Simulation summary

harmonic transition-state theory on r2SCAN+rVV10//rev-vdW-DF2 predicts that the reaction Ru(C6H6)(tmm)* → Ru(tmm)* + C6H6* on Ru(0001) precovered with 7.5 CO per nm² (1.59 nm² cell, tmm: trimethylenemethane) (remark: the same calculation in rev-vdW-DF2 missed its lab check on clean surfaces' barriers; any barrier to entering the layer is left out; DFT didn't follow the whole path; may be too fast, as any rise to the separated fragments isn't counted) has a log10 γ (reaction probability per gas-phase collision with the surface, no blocking by the layer, 300 °C) of 0.0.

harmonic transition-state theory on rev-vdW-DF2 predicts that the reaction H2O2* → 2 OH* on Rh(111) precovered with 1.9 (EtCp) per nm² (1.57 nm² cell) (remark: this method missed its lab check on clean surfaces' barriers; any barrier to entering the layer is left out) has a log10 γ (reaction probability per gas-phase collision with the surface, no blocking by the layer, 300 °C) of 0.0.

harmonic transition-state theory on r2SCAN+rVV10//rev-vdW-DF2 predicts that the reaction CH3CH2OH* → CH3CHOH* + H* on Mo(110) precovered with 3.6 PF3 per nm² (1.12 nm² cell) (remark: the same calculation in rev-vdW-DF2 missed its lab check on clean surfaces' barriers; any barrier to entering the layer is left out) has a log10 γ (reaction probability per gas-phase collision with the surface, no blocking by the layer, 300 °C) of 0.0.